[ωB97M-V//ωB97X-D3(BJ)] gaseous WF4(OH), name: tetrafluoro(hydroxo)tungsten (remark: not checked against measurements): ionization energy without geometry relaxation = 9.39 eV, adiabatic ionization energy = 8.60 eV, electron affinity at the fixed neutral geometry = 1.36 eV
[r2SCAN-D4//ωB97X-D3(BJ)] gaseous CH2NMe2, name: dimethylaminomethyl radical (remark: not checked against measurements): ionization energy without geometry relaxation = 6.41 eV